First-principles data

crystal; symmetry; functional; result
orthorhombic In6PdRhBa2; Immm, no. 71; DFT (r2SCAN); "5p-projected electron count per Ba site in the occupied bands 5.9; E_F-referenced center of mass of the occupied Ba 5p partial DOS -14.41 eV; 4d-projected electron count per Rh site in the occupied bands 8.5; E_F-referenced center of mass of the occupied Rh 4d partial DOS -2.88 eV; 4d-projected electron count per Pd site in the occupied bands 9.3; E_F-referenced center of mass of the occupied Pd 4d partial DOS -4.07 eV"
CNGS (NbGa3Ca3Si2O14); -; DFT (r2SCAN); "4s-projected electron count per Ga site in the occupied bands 0.5; occupied Ga 4s band center relative to the valence band maximum -5.59 eV; 4p-projected electron count per Ga site in the occupied bands 0.8; occupied Ga 4p band center relative to the valence band maximum -3.40 eV; 4d-projected electron count per Nb site in the occupied bands 2.5; occupied Nb 4d band center relative to the valence band maximum -3.32 eV"
tetragonal PdIrLa2As2O2; P-4m2, no. 115; DFT (r2SCAN); "4d-projected electron count per Pd site in the occupied bands 9.0; E_F-referenced center of mass of the occupied Pd 4d partial DOS -4.00 eV; 4s-projected electron count per As site in the occupied bands 1.6; E_F-referenced center of mass of the occupied As 4s partial DOS -12.10 eV; 4p-projected electron count per As site in the occupied bands 3.5; E_F-referenced center of mass of the occupied As 4p partial DOS -4.34 eV"
monoclinic C6H6AgNO2; P2_1/c, no. 14; r²SCAN+rVV10; "2p-projected electron count per N site in the occupied bands 3.7; occupied N 2p band center relative to the valence band maximum -4.56 eV; 1s-projected electron count per H site in the occupied bands 0.6; occupied H 1s band center relative to the valence band maximum -5.20 eV"
monoclinic PuCsP2S7; P2_1/c, no. 14; r²SCAN+rVV10; "3p-projected electron count per S site in the occupied bands 4.5; occupied S 3p band center relative to the valence band maximum -3.13 eV"
tetragonal Mo2PuSi2C; P4/mmm, no. 123; DFT (r2SCAN); "6d-projected electron count per Pu site in the occupied bands 2.4; 5f-projected electron count per Pu site in the occupied bands 5.4; E_F-referenced center of mass of the occupied Pu 5f partial DOS -0.98 eV; 4d-projected electron count per Mo site in the occupied bands 5.2; E_F-referenced center of mass of the occupied Mo 4d partial DOS -3.14 eV; 3p-projected electron count per Si site in the occupied bands 2.6"
orthorhombic Ag4SeO4I2; Pna2_1, no. 33; DFT (r2SCAN); "4d-projected electron count per Ag site in the occupied bands 9.9; occupied Ag 4d band center relative to the valence band maximum -2.44 eV; 4p-projected electron count per Se site in the occupied bands 1.4; occupied Se 4p band center relative to the valence band maximum -6.82 eV; 5p-projected electron count per I site in the occupied bands 5.4; occupied I 5p band center relative to the valence band maximum -2.43 eV"
PbGa2I2Br2; C2/m; r²SCAN+rVV10; "6s-projected electron count per Pb site in the occupied bands 2.0; occupied Pb 6s band center relative to the valence band maximum -7.08 eV; 6p-projected electron count per Pb site in the occupied bands 1.5; 4s-projected electron count per Ga site in the occupied bands 1.9; occupied Ga 4s band center relative to the valence band maximum -3.21 eV; 4p-projected electron count per Ga site in the occupied bands 1.0"
orthorhombic VCsO3; Pbcm, no. 57; DFT (r2SCAN); "5p-projected electron count per Cs site in the occupied bands 6.0; occupied Cs 5p band center relative to the valence band maximum -5.81 eV; 3d-projected electron count per V site in the occupied bands 3.0; occupied V 3d band center relative to the valence band maximum -2.65 eV; 2p-projected electron count per O site in the occupied bands 4.8; occupied O 2p band center relative to the valence band maximum -1.69 eV"
monoclinic BiYS3; P2_1/m, no. 11; r²SCAN+rVV10; "4d-projected electron count per Y site in the occupied bands 1.7; 6s-projected electron count per Bi site in the occupied bands 1.9; occupied Bi 6s band center relative to the valence band maximum -10.00 eV; 6p-projected electron count per Bi site in the occupied bands 2.2; 3p-projected electron count per S site in the occupied bands 4.7; occupied S 3p band center relative to the valence band maximum -2.20 eV"
orthorhombic Al2ZnCuIr2Zr3; Amm2, no. 38; DFT (r2SCAN); "3d-projected electron count per Zn site in the occupied bands 9.9; E_F-referenced center of mass of the occupied Zn 3d partial DOS -7.29 eV; 3p-projected electron count per Al site in the occupied bands 2.5; E_F-referenced center of mass of the occupied Al 3p partial DOS -3.15 eV"
hexagonal Ru6MgAs4; P-6m2, no. 187; DFT (r2SCAN); "4d-projected electron count per Ru site in the occupied bands 7.4; E_F-referenced center of mass of the occupied Ru 4d partial DOS -2.43 eV; 4s-projected electron count per As site in the occupied bands 1.5; E_F-referenced center of mass of the occupied As 4s partial DOS -12.33 eV; 4p-projected electron count per As site in the occupied bands 3.4; E_F-referenced center of mass of the occupied As 4p partial DOS -4.85 eV"
monoclinic Cs3PO3S; P2_1/m, no. 11; DFT (r2SCAN); "5p-projected electron count per Cs site in the occupied bands 5.9; occupied Cs 5p band center relative to the valence band maximum -7.53 eV; 3p-projected electron count per P site in the occupied bands 1.5; occupied P 3p band center relative to the valence band maximum -5.61 eV; 2p-projected electron count per O site in the occupied bands 5.1; occupied O 2p band center relative to the valence band maximum -2.54 eV"
matlockite-type CaClF; -; DFT (r2SCAN); "3p-projected electron count per Cl site in the occupied bands 5.8; occupied Cl 3p band center relative to the valence band maximum -0.95 eV; 2p-projected electron count per F site in the occupied bands 5.8; occupied F 2p band center relative to the valence band maximum -2.96 eV"
Zr2TiNi2Pd2As4; Pm; DFT (r2SCAN); "4d-projected electron count per Zr site in the occupied bands 3.1; E_F-referenced center of mass of the occupied Zr 4d partial DOS -3.02 eV; 3d-projected electron count per Ti site in the occupied bands 2.8; E_F-referenced center of mass of the occupied Ti 3d partial DOS -2.31 eV; 3d-projected electron count per Ni site in the occupied bands 8.9; E_F-referenced center of mass of the occupied Ni 3d partial DOS -2.39 eV"
RbNi(CO3)2; C2/c; r²SCAN+U; "4p-projected electron count per Rb site in the occupied bands 6.0; E_F-referenced center of mass of the occupied Rb 4p partial DOS -8.76 eV; 3d-projected electron count per Ni site in the occupied bands 8.1; E_F-referenced center of mass of the occupied Ni 3d partial DOS -2.93 eV; 2p-projected electron count per C site in the occupied bands 1.4; E_F-referenced center of mass of the occupied C 2p partial DOS -6.17 eV"
monoclinic PHSF2; P2_1/c, no. 14; r²SCAN+rVV10; "3p-projected electron count per P site in the occupied bands 1.8; occupied P 3p band center relative to the valence band maximum -6.09 eV; 1s-projected electron count per H site in the occupied bands 0.9; occupied H 1s band center relative to the valence band maximum -5.22 eV; 3p-projected electron count per S site in the occupied bands 4.5; occupied S 3p band center relative to the valence band maximum -1.10 eV"
tetragonal AuIr3Y4; P4/mmm, no. 123; DFT (r2SCAN); "4d-projected electron count per Y site in the occupied bands 2.1; E_F-referenced center of mass of the occupied Y 4d partial DOS -2.90 eV; 5d-projected electron count per Ir site in the occupied bands 8.1; E_F-referenced center of mass of the occupied Ir 5d partial DOS -2.55 eV; 5d-projected electron count per Au site in the occupied bands 9.6; E_F-referenced center of mass of the occupied Au 5d partial DOS -5.38 eV"
hexagonal Mn2AsTe; P-6m2, no. 187; DFT (r2SCAN); "5s-projected electron count per Te site in the occupied bands 1.8; E_F-referenced center of mass of the occupied Te 5s partial DOS -11.88 eV; 5p-projected electron count per Te site in the occupied bands 4.8; E_F-referenced center of mass of the occupied Te 5p partial DOS -3.54 eV"
orthorhombic GaSr; Pnma, no. 62; DFT (r2SCAN); "4s-projected electron count per Ga site in the occupied bands 1.4; E_F-referenced center of mass of the occupied Ga 4s partial DOS -5.88 eV; 4p-projected electron count per Ga site in the occupied bands 2.9; E_F-referenced center of mass of the occupied Ga 4p partial DOS -1.49 eV"
hexagonal YbRaSi4N7; P6_3mc, no. 186; DFT (r2SCAN); "5d-projected electron count per Yb site in the occupied bands 1.4; occupied Yb 5d band center relative to the valence band maximum -3.29 eV; 4f-projected electron count per Yb site in the occupied bands 13.1; occupied Yb 4f band center relative to the valence band maximum -1.66 eV; 3p-projected electron count per Si site in the occupied bands 1.1; occupied Si 3p band center relative to the valence band maximum -4.85 eV"
orthorhombic RbF3; P2_12_12_1, no. 19; DFT (r2SCAN); "4p-projected electron count per Rb site in the occupied bands 6.0; occupied Rb 4p band center relative to the valence band maximum -6.41 eV; 2p-projected electron count per F site in the occupied bands 5.3; occupied F 2p band center relative to the valence band maximum -1.45 eV"
tetragonal In3Zr12Sc; P4/mmm, no. 123; DFT (r2SCAN); "5p-projected electron count per In site in the occupied bands 2.5; E_F-referenced center of mass of the occupied In 5p partial DOS -2.33 eV"
cubic PaB3H12; Fm-3c, no. 226; DFT (r2SCAN); "6d-projected electron count per Pa site in the occupied bands 1.7; occupied Pa 6d band center relative to the valence band maximum -7.08 eV; 5f-projected electron count per Pa site in the occupied bands 2.2; occupied Pa 5f band center relative to the valence band maximum -0.55 eV; 2p-projected electron count per B site in the occupied bands 2.6; occupied B 2p band center relative to the valence band maximum -5.97 eV"
tetragonal GaAg2Ba5; I4/mcm, no. 140; DFT (r2SCAN); "4p-projected electron count per Ga site in the occupied bands 3.4; E_F-referenced center of mass of the occupied Ga 4p partial DOS -0.79 eV"
monoclinic Zn2RhBa6; P2_1/c, no. 14; DFT (r2SCAN); "5p-projected electron count per Ba site in the occupied bands 6.0; E_F-referenced center of mass of the occupied Ba 5p partial DOS -14.37 eV; 4d-projected electron count per Rh site in the occupied bands 9.1; E_F-referenced center of mass of the occupied Rh 4d partial DOS -2.06 eV; 3d-projected electron count per Zn site in the occupied bands 10; E_F-referenced center of mass of the occupied Zn 3d partial DOS -7.33 eV"
hexagonal CuMg15; P-6m2, no. 187; DFT (r2SCAN); "3d-projected electron count per Cu site in the occupied bands 9.9; E_F-referenced center of mass of the occupied Cu 3d partial DOS -2.84 eV"
rhombohedral Au2GeBi; R-3m, no. 166; DFT (r2SCAN); "5d-projected electron count per Au site in the occupied bands 9.6; E_F-referenced center of mass of the occupied Au 5d partial DOS -4.86 eV; 4s-projected electron count per Ge site in the occupied bands 1.7; E_F-referenced center of mass of the occupied Ge 4s partial DOS -8.38 eV; 4p-projected electron count per Ge site in the occupied bands 2.8; E_F-referenced center of mass of the occupied Ge 4p partial DOS -3.67 eV"
orthorhombic SnIn2PtIr2Y3; Amm2, no. 38; DFT (r2SCAN); "5s-projected electron count per In site in the occupied bands 1.1; E_F-referenced center of mass of the occupied In 5s partial DOS -6.08 eV; 5p-projected electron count per In site in the occupied bands 2.2; E_F-referenced center of mass of the occupied In 5p partial DOS -2.85 eV; 5s-projected electron count per Sn site in the occupied bands 1.3; E_F-referenced center of mass of the occupied Sn 5s partial DOS -8.06 eV"
orthorhombic Al5Pt3Sr; Cmcm, no. 63; DFT (r2SCAN); "5d-projected electron count per Pt site in the occupied bands 9.1; E_F-referenced center of mass of the occupied Pt 5d partial DOS -4.10 eV; 3p-projected electron count per Al site in the occupied bands 2.3; E_F-referenced center of mass of the occupied Al 3p partial DOS -3.85 eV"
monoclinic CrCoCsF6; C2/m, no. 12; r²SCAN+U; "5p-projected electron count per Cs site in the occupied bands 6.0; occupied Cs 5p band center relative to the valence band maximum -7.05 eV; 3d-projected electron count per Co site in the occupied bands 7.1; occupied Co 3d band center relative to the valence band maximum -2.15 eV; 3d-projected electron count per Cr site in the occupied bands 3.8; occupied Cr 3d band center relative to the valence band maximum -2.81 eV"
monoclinic Cr2CoBaO8; C2/m, no. 12; r²SCAN+U; "2p-projected electron count per O site in the occupied bands 4.8; occupied O 2p band center relative to the valence band maximum -3.08 eV"